Computed values

Formula & Symmetry & Case & Functional & Remark & Result \\
\hline
amorphous In-Ga-Zn oxide (In:Ga:Zn = 4:1:1) & - & O atom (bonded to 1 In and 3 Zn; 2.76 Å from the defect) at an O vacancy (charge 0; the missing O was bonded to 3 In and 2 Zn; nearest metals In at 1.5 Å, In at 2.3 Å, In at 2.4 Å, Zn at 2.4 Å and Zn at 2.5 Å) & r2SCAN meta-GGA & such values missed their lab check; a learned potential made the glass & oxygen-17 quadrupolar coupling C_Q 2.50 MHz; electric field gradient asymmetry parameter 0.38 \\
wurtzite gallium mononitride & P6$_3$mc & defect pair of Fe on the Ga site and the Be interstitial (Fe$_{\mathrm{Ga}}$–Be$_{\mathrm{i}}$), charge 0, Cs symmetry, atom: the defect's Be, with 2 N, 1 Fe and 1 Ga as neighbours & r2SCAN meta-GGA & - & Einstein wavenumber ν̃_E in the stiffest direction with the remaining atoms held fixed 840 cm-1; middle principal Einstein frequency of the atom with the rest of the lattice held fixed 677 cm-1; Einstein wavenumber along the softest principal axis (all other atoms fixed) 354 cm-1 \\
Al$_2$SiO$_5$/GaN(0001) interface with a nearby nitrogen vacancy & - & GaN side of interface 1, the Ga-face (0001) of GaN facing Al$_2$SiO$_5$, 1.5 Å in, 4 Ga neighbours & HSE06 hybrid DFT & one site in one model; the defect moves or rebonds away from this site; includes a wider rearrangement of the stack; not converged with the cell's size; this method missed its lab check & thermodynamic charge-state transition energy (+3/+1) from the valence band top of GaN 2.38 eV; (+3/+1) charge transition level below the CBM of GaN 0.83 eV; ε(+3/+1) − E$_{VBM}$, a-Al$_2$SiO$_5$ 3.17 eV; depth of the (+3/+1) defect level below the conduction band edge of amorphous Al$_2$SiO$_5$ 2.55 eV \\
amorphous In-Ga oxide (In:Ga = 1:1) & - & Ga atom (bonded to 4 O at 1.82 to 1.84 Å), defect-free, quenched sample 6 & LAK on r²SCAN geometries & such values missed their lab check; a learned potential made the glass & C_Q (e²qQ/h) of ⁷¹Ga 11.3 MHz \\